Calculated properties

LDA predicts that HfO2:(La,Ta) in the polar Pca2₁ phase, on 6.25% and 6.25% of cation sites respectively (coherently strained (001) film, -2% biaxial, disorder represented by one Hf28La2Ta2O64 quasirandom cell, single ferroelectric domain, 1-axis long, 3-axis parallel to the fluorite-referenced polarization) (remark: not checked against measurements) has a C11 of 457 GPa, a C22 of 417 GPa, a C33 of 419 GPa, a C23 of 165 GPa, a C13 of 161 GPa and a C12 of 209 GPa. r2SCAN predicts that Hf0.5Zr0.5O2 (polar orthorhombic Pca2₁) doped with Sc on 6.25% of the cation sublattice and charge-balanced by vacancies on 1.56% of O sites (coherently strained (001) film, +3% biaxial, disorder represented by one Hf15Zr15Sc2O63 quasirandom cell, single ferroelectric domain, 1-axis long, 3-axis parallel to the fluorite-referenced polarization) (remark: not checked against measurements) has a C11 of 98 GPa, a C22 of 326 GPa, a C33 of 328 GPa, a C23 of 90 GPa, a C13 of 20 GPa and a C12 of 3 GPa. LDA gives HfO2 (polar orthorhombic Pca2₁) doped with Y on 6.25% of the cation sublattice and charge-balanced by vacancies on 1.56% of O sites (coherently strained (001) film, +1% biaxial, disorder represented by one Hf30Y2O63 quasirandom cell, single ferroelectric domain, 1-axis long, 3-axis parallel to the fluorite-referenced polarization) (remark: not checked against measurements) a C11 of 369 GPa, a C22 of 390 GPa, a C33 of 373 GPa, a C23 of 128 GPa, a C13 of 119 GPa and a C12 of 141 GPa. r2SCAN predicts that polar orthorhombic (Pca21) ZrO2 with In on 12.5% of the cation sites and Ta on 12.5% of the cation sites (stress-free, one quasi-random Zr24In4Ta4O64 cell, single domain, axis 1 the long one and 3 along the polarization as counted from fluorite) (remark: not checked against measurements) has a C11 of 279 GPa, a C22 of 368 GPa, a C33 of 360 GPa, a C23 of 120 GPa, a C13 of 74 GPa and a C12 of 109 GPa. PBEsol gives wurtzite AlN co-doped with Zn (8.33% of cation sites) and Si (8.33% of cation sites) ((0001) layer biaxially strained by -1%, one quasi-random Al40Zn4Si4N48 structure, one polar domain) (remark: not checked against measurements) a C11 of 385 GPa, a C12 of 149 GPa, a C13 of 109 GPa, a C33 of 379 GPa and a C44 of 102 GPa. r2SCAN gives wurtzite GaN co-doped with Li (8.33% of cation sites) and Ta (8.33% of cation sites) (0 GPa, Ga40Li4Ta4N48 quasirandom supercell, single configuration, one polar domain) (remark: not checked against measurements) a C11 of 305 GPa, a C12 of 125 GPa, a C13 of 90 GPa, a C33 of 286 GPa and a C44 of 83 GPa. PBEsol gives polar orthorhombic (Pca21) HfO2 with Mg on 3.12% of the cation sites and compensating vacancies on 1.56% of the O sites ((001) film at -2% biaxial strain, one quasi-random Hf31MgO63 cell, single domain, axis 1 the long one and 3 along the polarization as counted from fluorite) (remark: not checked against measurements) a C11 of 439 GPa, a C22 of 395 GPa, a C33 of 418 GPa, a C23 of 150 GPa, a C13 of 141 GPa and a C12 of 194 GPa. PBEsol predicts that wurtzite-structure AlN with 25% of its cation sites occupied by La (0 GPa, Al36La12N48 quasirandom supercell, single configuration, one polar domain) (remark: not checked against measurements) has a C11 of 234 GPa, a C12 of 114 GPa, a C13 of 99 GPa, a C33 of 256 GPa and a C44 of 62 GPa.